Computed values

r2SCAN predicts that the (310) surface of A15 Mo3Si (Pm-3n) has a vacuum work function of 4.35 eV. r2SCAN gives the (110) surface of L10 CuAu (P4/mmm) a γ$_{surf}$ of 1.29 J m-2. r2SCAN predicts that Ni$_2$HTeO$_6$ (P1, #1) has an atomic volume of 11.0 Å³ per atom. r2SCAN+U predicts that the (11-3) face of Mn$_2$FeSbO$_6$ (P2$_1$/c, #14) has a ΔE_H* (anion site) of -1.25 eV. r2SCAN+rVV10 predicts that the (111) face of CaTb$_2$Se$_4$ (P2/m, #10) (remark: 4f levels left out) has an electron affinity (semilocal DFT) of 3.93 eV and a semilocal ionization energy of 5.32 eV. an optimally tuned hybrid (PBE-based) gives Tl$_2$Cu$_2$Zr$_3$Se$_8$ (C2/m, #12) an optimally tuned short-range exact-exchange fraction of 28.6 % and a Wannier spread Ω of the orbital used for tuning of 2.85 Å². the study of a defect (r2SCAN, against HSE06's band edges, with one trapped carrier's self-interaction removed) predicts that a zinc substitutional on iridium (ZnIr) in Y$_3$IrO$_6$ (R-3, #148) has a formation energy of the defect with the Fermi level at mid-gap, under growth conditions that favour it of -1.49 eV. r2SCANh gives BiIn$_{24}$Al$_7$N$_{32}$ (P1, #1) a computed band-gap energy (incl. SOC) of 1.04 eV, a crystallographic density D$_x$ of 6.53 g/cc and a formation energy with respect to competing phases of 91 meV atom⁻¹. r2SCAN+rVV10 gives VCl$_3$·6H$_2$O (R-3c, #167) a crystallographic density D$_x$ of 1.84 g/cc, a formation energy with respect to competing phases of 6 meV atom⁻¹ and an atomization energy per atom of 3.68 eV/atom. r2SCAN predicts that AgMg$_2$InTe$_4$ (I-42m, #121) has a net spin moment of 0.00 μB per atom. HSE06, as a correction to r2SCAN+rVV10 gives the (100) surface of diaspore (AlO(OH)) (Pnma) a HSE06 depth of the valence band maximum below the vacuum level of 7.72 eV and an electron affinity χ of the lowest-energy surface calculated with HSE06 of -0.02 eV. r2SCAN predicts that KBa$_7$W$_8$O$_{32}$ (I-4, #82) has a compression modulus of 56 GPa. PBEsol predicts that Zr$_5$C$_3$As$_2$ (R-3m, #166) has a G of 91 GPa and a Young's modulus of 235 GPa. the study of a defect (r2SCAN, against HSE06's band edges) gives a cobalt interstitial defect (Co$_{i}$) in Si$_2$BAs (I-42d, #122) a formation energy of the defect with the Fermi level at mid-gap, under growth conditions that favour it of 2.84 eV and an interstitial formation energy at mid-gap (elemental reference) of 1.63 eV. r2SCAN+D4 predicts that Ta$_3$S$_2$ (I4/mmm, #139) (ISPIN = 1) has a crystallographic density D$_x$ of 11.46 g/cc and a density of states at the Fermi level of 0.35 per eV per atom. r2SCAN+rVV10 gives FeSn2(CN)6 (P-3) a compression modulus of 23 GPa.